Q: What does r2SCAN+rVV10 with HSE06 band edges give for V on Zr's site in ZrS2 (P63mc)?
A: The PL FWHM (300 K, electron capture, initial charge 0) is 0.40 eV.

Q: What does DFT (r2SCAN) give for YHf<sub>2</sub>N<sub>3</sub>(10-11) surface (P-3m1) (terminated by Y over N)?
A: The E<sub>vac</sub> − E<sub>F</sub> is 2.85 eV.

Q: What does DFT (r2SCAN) give for a neutral Fe vacancy in Fe6Ge5 (C2/m) (site 4e at 0.25 0.25 0, Fe-rich)?
A: The ΔE<sub>f</sub> without atomic relaxation is 0.74 eV and the ΔM<sub>tot</sub> is -1.8 μ_B.

Q: What does hybrid DFT (HSE06) give for Cs<sub>3</sub>NaPt<sub>2</sub>(CN)<sub>8</sub>·3H<sub>2</sub>O(11-1) surface (C2/c) (terminated by N over C, NH, Cs (out of CsC), C, H, Pt (out of PtN), half a plane of C<sub>2</sub>O<sub>2</sub>, N (out of PtN), C (out of CsC), Cs, N and H, from the bulk band edges)?
A: The VBM depth below vacuum is 6.50 eV.